Formula, Space group, System, Theory, Remark, Result
non-crystalline In–Ga–Zn oxide with [In]:[Ga]:[Zn] = 1:3:2, -, "O atom (bonded to 2 Ga and 1 Zn; 3.54 Å from the defect) at interstitial H (charge -1; as a hydroxyl; nearest metals Ga at 2.4 Å, Zn at 2.6 Å, In at 3.0 Å, Ga at 3.1 Å and Zn at 3.3 Å)", LAK on r2SCAN geometries, "such values missed their lab check; a learned potential made the glass; metals trap two of the electrons, and in HSE06 such forms are almost never as stable as charge +1; includes a lasting rearrangement of the glass", NQCC C_Q for ¹⁷O -3.58 MHz
3C-SiC (F-43m) containing 1.8×10²¹ cm⁻³ of substitutional Sb_C (3.7% of the C sublattice), -, "periodic dopants in the neutral charge state, lattice vectors of the r2SCAN-relaxed undoped host, spin-orbit effects omitted", LAK on r2SCAN geometries, the same calculation in HSE06 missed its lab check, "theoretical shift in band-gap energy when the undoped host is given as many electrons, balanced by a uniform positive background charge -0.060 eV; electron optical mass in the jellium-doped pure host at equal carrier density 0.385 m_0; Drude plasma frequency of the pristine host with the same electron concentration and a uniform compensating background 2.53 eV"
gas-phase reaction SbEt3 + HF → SbEt2F + C2H6, -, -, PBE0-D3(BJ), -, "magnitude of the imaginary frequency at the transition state 1011 cm-1; dTS(F-H), breaking bond 1.275 angstrom; dTS(Sb-C), breaking bond 2.518 angstrom; RTS(C-H) for bond formation 1.293 angstrom; RTS(Sb-F) for bond formation 2.342 angstrom"
diamond cubic elemental silicon, -, "interstitial titanium atom (Ti_i), q = +1, 2S = 3, no scattering by free electrons or holes", r2SCAN + T-matrix and Boltzmann transport, this method missed its lab check on dopants that give free carriers; leaves out scattering by the defect's spin or reorientation, defect concentration at which κ_latt(300 K) is 10% below its defect-free value 1.2e+19 per cm³; defect concentration at which κ_latt(300 K) is 50% below its defect-free value 1.7e+20 per cm³
alpha-quartz silicon(IV) oxide, "P3221, No. 154", "substitutional tellurium on the oxygen site (Te_O), total magnetization (μB): 2 for q = +2, 1 for q = +1, metastable minimum for q = +1", HSE, such values missed their lab check, "full width at half maximum of the emission band at 0 K for electron capture at charge +2 0.55 eV; spectral width of the emission at T = 0 K (h⁺ capture, initial q = +1) 0.58 eV"
polar o-ZrO2 with 6.25% of the cations replaced by Ge, -, "biaxially strained (-1%) (111) film, single Zr30Ge2O64 SQS, coherent polarization reversal by exchange of the polar and nonpolar spacer layers", GGA-PBEsol, not checked against measurements, "switching barrier Eb 15.7 meV per formula unit; relative energy of the reversed state (initial state = 0, dopants not redistributed) 0.0 meV per formula unit; half the switched polarization along c 47.1 μC/cm2"
adsorbed BH2OC(CH3)(CHC(CH3)(O)) on Ir(211), -, -, RPBE//rev-vdW-DF2, "the same calculation in rev-vdW-DF2 missed its lab check on binding energies; a bond is so stretched that an adsorbate may be little more than its pieces; some starts fell apart, so it may be short-lived", "harmonic-oscillator adsorption free energy at 10 Pa, 200 °C 0.20 eV; harmonic-oscillator adsorption free energy at 10 Pa, 300 °C 0.49 eV; harmonic-oscillator adsorption free energy at 10 Pa, 400 °C 0.78 eV"
rutile TiO2 with 2 Sc for Ti and 1 O vacancy in 8 formula units, -, "lowest arrangement found, (101) film clamped to the lattice of RuO2, space group P1, the ideal rutile cell's axes", r2SCAN+rVV10, not checked against measurements; undoped rutile TiO2 comes out much too soft; includes local shifts around the defects, mean polar displacement Δ_Ti along a 0.048 angstrom; mean Ti polar displacement along the b axis 0.047 angstrom; mean polar displacement Δ_Ti along c 0.001 angstrom; ionic polarisation using formal charges 7.1 μC/cm2
4H-carborundum, -, "substitutional manganese on the silicon site (Mn_Si), Si(k) site, total magnetization 3 μ_B (q = 0) and 4 μ_B (q = -1)", r²SCAN, -, offset ΔQ of the potential energy curve minima for charge states 0 and -1 0.71 amu^½ Å; peak atomic displacement for the 0/-1 charge-state pair 0.09 angstrom
a-InGaZnO4 at a low density of 4.75 g/cm³, -, "In atom (bonded to 5 O; 2.68 Å from the defect) at interstitial H (charge -1; as a hydroxyl; nearest metals Zn at 2.6 Å, In at 2.7 Å, Ga at 2.7 Å, Zn at 2.8 Å and Ga at 2.9 Å)", HSE06 on r2SCAN geometries, "such values missed their lab check, which had only other elements; a learned potential made the glass; metals trap two of the electrons, and in HSE06 such forms are almost never as stable as charge +1; includes a lasting rearrangement of the glass", quadrupole coupling constant C_Q of ¹¹⁵In 134 MHz
amorphous Si3N4 with 4.3 NH2 and 4.3 NH per nm², -, "Cl atom (bonded to Si; accepting an H bond from N) of intact adsorbed SiH2Cl2, coverage 0.86 per nm²", HSE06 ΔSCF on r2SCAN+rVV10 geometries, "not checked against measurements; one small patch, and a learned potential made the glass; the surface is metastable, as it has a lower form", Cl 2p3/2 core-electron binding energy shift (ΔCEBE) relative to Cl bound to Si in an isolated SiH2Cl2 molecule -3.96 eV
non-crystalline In–Ga–Zn oxide with [In]:[Ga]:[Zn] = 2:1:2, -, "Zn atom (with a share of the trapped electrons; neighbours O at 2.01 and 2.02 Å; nearest metal In at 2.87 Å; 1.52 Å from the defect) at an O vacancy (charge 0; the missing O was bonded to 2 In, 1 Ga and 1 Zn; nearest metals Zn at 1.5 Å, In at 1.9 Å, Ga at 2.5 Å, In at 2.6 Å and Zn at 3.1 Å)", r2SCAN ΔSCF, not checked against measurements; a learned potential made the glass, Zn 2p core-level binding energy shift relative to the Zn average in the defect-free film 0.34 eV
BHI⁺ + I + 2e⁻ channel in electron ionization of gaseous BHI2, -, -, CCSD(T)//ωB97X-D3(BJ), not checked against measurements, minimum energy thermochemically required for the reaction at 0 K 10.71 eV
CH3N(CH2)CH3 on Al/Rh-terminated RhAl(110), -, -, rev-vdW-DF2, -, adsorbate net charge from Bader charge analysis -0.37 e; adsorption-induced work function shift Δφ for a surface area of 1.01 nm² per adsorbate -0.97 eV; top harmonic vibrational frequency of the adsorbed species 3015 cm-1
monoclinic zirconium(IV) oxide, -, "interstitial germanium atom (Ge_i), lowest-energy state along the hop path", HSE, a rival form or path lies close; not checked against measurements, "lowest principal value of the elastic dipole tensor for q = +4, EF = E_VBM (positive = expansive) 4.0 eV; intermediate principal double-force moment of the defect (elastic dipole, positive = expansive), charge +4, Fermi level at the top of the valence band 19.5 eV; largest principal value of the elastic dipole tensor in charge state +4 with the Fermi level at the VBM (positive for lattice expansion) 26.8 eV"
aqueous cleavage of the Al-O bond of [Al(OH)(H2O)4-OH2]²⁺ by water, -, "water exchange in pure water, 3 additional explicit water molecules", ωB97M-V/C-PCM//B3LYP-D4, this method missed its lab check; continuum solvation is poor at so high a charge; ωB97M-V's barriers on metals are below measured ones, "effective activation Gibbs energy at 25 °C (maximum rise above the lowest preceding minimum, reactants included) 29.5 kJ/mol; common logarithm of the transition-state theory (TST) rate per bond per second in pure water at 25 °C 7.6"
amorphous In-Zn-O with In:Zn = 1:3, -, "O atom (bonded to 1 In and 3 Zn; to 1 In and 4 Zn without the defect; 3.22 Å from the defect) at an O vacancy (charge 0; the missing O was bonded to 2 In and 2 Zn; nearest metals In at 1.4 Å, Zn at 2.1 Å, In at 2.7 Å, Zn at 3.2 Å and Zn at 3.3 Å)", r²SCAN, such values missed their lab check; a learned potential made the glass; includes a lasting rearrangement of the glass, NQCC C_Q for ¹⁷O -1.35 MHz; asymmetry parameter of the nuclear quadrupole interaction 0.68
tungstia, "P21/c, No. 14", substitutional zirconium on the tungsten site (Zr_W), DD-RSH-CAM, less sure for a partly filled d or f shell, (+1/+2) CTL above the VBM 1.38 eV; (+1/+2) CTL below the CBM 2.51 eV
zirconium(III) nitride, "Fm-3m, No. 225", "random vacancies on the Zr sublattice, Zr-site fraction 6%, overall site fraction 2.9/100", GGA-PBEsol, -, "atomic RMSD from ideal lattice sites 0.07 angstrom; largest principal strain against the perfect crystal at equal volume (in any cell, uncertain by up to 2 points) 0.2 %"
β-palladous chloride, -, -, rev-vdW-DF2, not checked against measurements; counts from a falsely ferromagnetic state of an element; has imaginary modes, enthalpy of formation at 298 K from solid Pd and Cl2 gas at 1 bar (harmonic approximation) -0.597 eV per atom
P42/mnm phase of SnO2 containing 1.1×10²¹ germanium atoms per cm³ in place of 4.17% of its tin atoms, -, "periodic dopants in the neutral charge state, lattice vectors of the r2SCAN-relaxed undoped host, spin-orbit effects omitted", LAK on r2SCAN geometries, the same calculation in HSE06 missed its lab check, theoretical doped-minus-undoped band gap difference using the host-like band edges -0.145 eV
"6-atom Cu cluster on Ru(0001), with a full layer of H in fcc hollows", -, "lowest-energy structure found, unreacted with the surface", GGA-PBEsol, the same calculation in r2SCAN+rVV10 missed its lab check; rests on an intact structure that is metastable against reacting with the surface, "E_frag (4 + 2 atoms, fragments adsorbed) 0.96 eV"
the gas-phase dissociative electron attachment e⁻ + BH2(NCO) → BH(NCO)⁻ + H, -, -, PBE0-D3(BJ)//ωB97X-D3(BJ), not checked against measurements; a ground state's spin is unsure, minimum energy thermochemically required for the reaction at 0 K 3.67 eV
an antiparallel bilayer of PtSe2 on SnS2 in AbC BaC stacking, -, "sites lettered from the bottom, anions in capitals, strained to a common lattice", optB86b-vdW, not checked against measurements, electrostatic potential difference (vacuum above minus vacuum below) -99.5 mV; in-plane rigid-layer mode frequency 16.6 cm-1; rigid-layer LBM frequency 27.0 cm-1
K + Ta system (two neutral atoms in free space), -, lowest-energy spin-unrestricted solution found, scalar-relativistic r2SCAN, -, number of excess majority-spin electrons at a distance of 0.3 Å 2; number of excess majority-spin electrons at a distance of 0.35 Å 2; number of excess majority-spin electrons at a distance of 0.4 Å 2; number of excess majority-spin electrons at a distance of 0.45 Å 2; number of excess majority-spin electrons at a distance of 0.5 Å 2; number of excess majority-spin electrons at a distance of 0.6 Å 2
thermal ALD of molybdenum films on the Mo(110) substrate by sequential exposures to [Mo(acac)3] and (CH3)2NNH2, -, "doses: 10 Pa for 2 s then 100 Pa for 10 s, with 5 s purges, acac: acetylacetonate", a mean-field microkinetic model on optB88-vdW//rev-vdW-DF2 (worse than guessing on published processes), "this model missed its lab check; the precursor already loosens a ligand as it lands; the model has no sink for the precursor's carbon, so any that stays limits growth; no growth of Mo, with solid C favoured; that may be false, as this functional puts deposition too far uphill", net areal density of Mo atoms added per cycle at 100 °C 0.00 atoms/nm²; net areal density of Mo atoms added per cycle at 200 °C 0.00 atoms/nm²; net areal density of Mo atoms added per cycle at 300 °C 0.00 atoms/nm²; net areal density of Mo atoms added per cycle at 400 °C 0.00 atoms/nm²
gaseous LaCl3(C2H4), -, name: trichloro(ethylene)lanthanum, CCSD(T)//ωB97X-D3(BJ), not checked against measurements, IP_vert 11.00 eV; adiabatic ionization energy (AIE) 9.73 eV; EA_v 0.79 eV; electron affinity (adiabatic) 1.74 eV; vertical photodetachment energy of the anion 2.56 eV
the gas-phase dissociation Hf(OH)2⁻ → Hf(OH)⁻ + OH, -, -, ωB97M-V//ωB97X-D3(BJ), not checked against measurements; an electronic state is unsure, ΔE_diss(0 K) 5.87 eV
adatom of H on free-standing monolayer WS2 (2H) under 2% biaxial compression, -, -, HSE, not checked against measurements, formation energy of the neutral defect relative to gas-phase H2 1.97 eV
bond cleavage in adsorbed MoOCl2 yielding MoCl2* + O* on the Mo/Si termination of tetragonal MoSi2(110), -, -, harmonic transition-state theory on RPBE//rev-vdW-DF2, -, "log10 k_fwd (s⁻¹) at 200 °C 6.4; log10 k_fwd (s⁻¹) at 300 °C 7.6; log10 k_fwd (s⁻¹) at 400 °C 8.5; log₁₀(k_−1/s⁻¹), reverse step, per site with θ = 1 for each reacting adsorbate, T = 300 °C 6.6"
H replacing one Si atom in the outermost atomic layer of the Si-terminated (112) surface of tetragonal WSi2, -, "H sits at the side of the vacancy, whose formation is included", rev-vdW-DF2, this method missed its lab check on pure metals, "substitution energy (H taken from gaseous ½ H2, Si returned to solid Si) 0.38 eV; solute segregation energy (zero at the corresponding site 4.4 Å deep, negative where this site is more stable) -1.83 eV"
decomposition of *CH3CC to *CH3C and *C over γ-TiAl(110) with Al termination, -, -, harmonic transition-state theory on optB88-vdW//rev-vdW-DF2, the same calculation in rev-vdW-DF2 missed its lab check on barriers, "log10 k_fwd (s⁻¹) at 200 °C 1.1; log10 k_fwd (s⁻¹) at 300 °C 3.2; log10 k_fwd (s⁻¹) at 400 °C 4.7; log₁₀(k_−1/s⁻¹), reverse step, per site with θ = 1 for each reacting adsorbate, T = 300 °C 2.6"